| Crystal | Symmetry | Case | Functional | Computed widest gap near the Fermi level [eV] | Computed gap between filled and empty levels [eV] |
|---|---|---|---|---|---|
| trigonal ZrSn$_4$S$_2$Se$_8$ | P3m1 | neutral Se-on-Sn antisite defect (site 1 of 4), supercell of 45 atoms | HSE06+D3(BJ) | 1.015 | 1.015 |
| cubic Mg$_6$ZrO$_8$ | Fm$\bar{3}$m | Se substitutional on O (5-fold site), 1 of 32 replaced | HSE06 hybrid DFT | 4.570 | 4.570 |